the reaction RuCp2* + O* → Ru(cyclo[CCHCHCHCH])(Cp)* + OH* on Ru(0001) was studied in harmonic transition-state theory on RPBE//rev-vdW-DF2 (remark: an adsorbate's ring lies on the surface, and has nearly left its metal), where its log10 of the backward rate constant in s⁻¹ (300 °C, per site at unit coverages) equals -3.3.